Calculated properties

Crystal; Space group; Case; Method; Volume per atom [Å^3/atom]
Ca2Br3Cl; No. 6; [001] axis strained uniaxially by -1.2%; r2SCAN; 31.8